| Compound | Space group | Case | experiment | Method | Remark | Result |
|---|---|---|---|---|---|---|
| Fe3NiN | Pm-3m | - | - | LDA | - | near-Fermi-level density of states (DOS, window half-width ≈ 0.4 eV) 1.108 states/eV per atom; spin polarization around the Fermi energy -50.32 %; maximum atom-resolved spin moment 2.315 μB |
| GeMg2PtSr | No. 107 | (100) slab, film thickness 6.6 Å | - | optB88-vdW | - | near-Fermi-level density of states (DOS, window half-width ≈ 0.2 eV) 0.591 states/eV per atom |
| Au2CaIn | No. 194 | zinc atom occupying an indium lattice site, site fraction 1/8 | - | r2SCAN | - | energy of substitution 0.27 eV |
| CaO3 | No. 41 | - | - | PBEsol | - | incompressibility 78 GPa |
| Bi4MoWO12 | C2 | - | - | LDA | doubtful: it includes the strain energy of another functional's geometry | enthalpy of mixing ΔH_mix from the Aea2 end members Bi2WO6 and Bi2MoO6 1.093 meV per atom |
| GeNiZr | No. 62 | (001) slab, film thickness 10.9 Å | - | r2SCAN | - | E_surf 2.47 J/m^2 |
| CaF6In | No. 225 | (001) slab, film thickness 8.6 Å | - | r2SCAN | - | electron work function 10.22 eV |
| LaYPd2In4 | Amm2 | (010) surface, 4.6 Å film | - | r2SCAN | - | E_surf 1.04 J/m^2 |
| NiScZn4 | No. 51 | tantalum atom occupying a scandium lattice site, site fraction 1/4 | - | LDA | - | near-Fermi-level density of states (DOS, window half-width ≈ 0.4 eV) 0.473 states/eV per atom |
| Al5Cr | No. 15 | lead atom occupying an aluminum lattice site (next to 9 Al and 3 Cr), site fraction 1/30 | - | PBEsol | - | a-axis lattice constant 8.467 angstrom; b lattice parameter 4.888 angstrom; c-axis length 9.061 angstrom; ⟨dNN⟩ (dopant site, 12-fold coordination) 2.862 angstrom; ΔV/V (per-atom volumes) 2.748 % |
| Au8Hf2Zn | No. 71 | (010) slab, film thickness 9.8 Å | - | r2SCAN | - | electron work function 4.82 eV |
| NiCo2S4 | I41/amd | - | - | r2SCAN | - | a-axis lattice constant 6.572 angstrom; c-axis length 9.298 angstrom |
| Ni2Si | P-62m | - | - | MACE-MPA-0 (machine-learned potential) | - | C44 108.0 GPa; VRH Poisson's ratio 0.329; vL (polycrystal) 6.346 km s⁻¹; polycrystalline transverse sound velocity 3.205 km s⁻¹; Debye characteristic temperature from elastic data 480.9 K |
| K3S4W | No. 217 | (001) slab, film thickness 11.4 Å | - | r2SCAN+SOC | - | electron work function 3.16 eV |
| rock-salt SbU | - | (001) slab, film thickness 9.1 Å | bulk SbU (NaCl type, Fm-3m): band gap = 0 eV (metallic, no gap) | rMS-RPBEl | - | calculated E_gap 0.00 eV |
| TaCo5 | Cmmm | (100) surface, 5.3 Å film | - | PBEsol | - | near-Fermi-level density of states (DOS, window half-width ≈ 0.2 eV) 1.489 states/eV per atom; spin polarization around the Fermi energy -65.26 %; maximum atom-resolved spin moment 1.726 μB |
| Ge3SnTe4 | No. 160 | neutral germanium-site vacancy, pure-element reservoirs, 32-atom supercell | - | r2SCAN+rVV10+SOC | doubtful: it includes the strain energy of another functional's geometry | energy of formation 0.37 eV |
| In4GaAsSb4 | Imm2 | (100) surface, 9.0 Å film | - | HISS | - | ionization potential (IP) 5.12 eV |
| As7BiSe12 | No. 6 | - | - | PBEsol | - | V/N 24.3 Å³ per atom |
| BaGa3Pt | No. 107 | neutral gallium-on-platinum antisite, pure-element reservoirs, 25-atom supercell | - | TPSS | doubtful: it includes the strain energy of another functional's geometry | energy of formation 0.76 eV |
| Ca2MoN3 | No. 2 | - | - | r2SCAN+D3(BJ) | - | effective mass of electrons 0.93 m₀ |
| Cu2LaO4Y | No. 164 | (11-20) slab, film thickness 7.3 Å | - | PBEsol | - | ionization potential (IP) 3.79 eV |
| Bi2IO4Yb | No. 123 | sulfur atom occupying an oxygen lattice site, site fraction 1/16 | - | HSE06 | - | energy of substitution 3.22 eV |
| SrPd2Ga | C2/m | Zn substituting for Ga (site 2 of 2), 1 in 9 | - | r2SCAN+SOC | - | near-Fermi-level density of states (DOS, window half-width ≈ 0.4 eV) 0.377 states/eV per atom |
| LiLa2FeO6 | R-3 | W substituting for Fe, 1 in 4 | - | r2SCAN+rVV10 | not the ground state | net spin magnetic moment per cell 8 μB |
| WCr5 | C2/m | - | - | r2SCAN | - | formation energy 0.27 eV atom⁻¹ |
| In2SeTe | No. 166 | phosphorus atom occupying a selenium lattice site, site fraction 1/7 | - | HSE06 | doubtful: it includes the strain energy of another functional's geometry | energy of substitution 0.64 eV |
| Cd2Li2PSb | No. 160 | neutral cadmium self-interstitial, pure-element reservoirs, 24-atom supercell | - | MS1 | doubtful: it includes the strain energy of another functional's geometry | energy of formation 2.01 eV |
| Co2Ga8Mn | No. 65 | - | - | HSE06 | doubtful: it includes the strain energy of another functional's geometry | formation energy -0.04 eV atom⁻¹ |
| Cl4Os | No. 65 | vanadium atom occupying an osmium lattice site, site fraction 1/6 | - | rVV10 | - | net spin magnetic moment per cell 1 μB; maximum atom-resolved spin moment 1.139 μB |
| Al4CoNiRu2 | No. 139 | - | - | PBEsol | - | incompressibility 197 GPa |
| In4Pd3Pt | No. 166 | neutral platinum-site vacancy, 32-site supercell | - | r2SCAN | - | mean outward relaxation of the nearest neighbours around the defect -0.039 angstrom; maximum host-atom displacement 0.044 angstrom |